Simulation summary

formula & space group & functional & remark & enthalpy of formation [eV per atom] \\
\hline
rhombohedral BiSb$_3$Se$_6$ & R3m & r2SCAN+D3(BJ) & doubtful: it includes the strain energy of another functional's geometry & -0.31 \\
monoclinic BeMnSbCl & Cm & LDA & doubtful: it includes the strain energy of another functional's geometry & -0.05 \\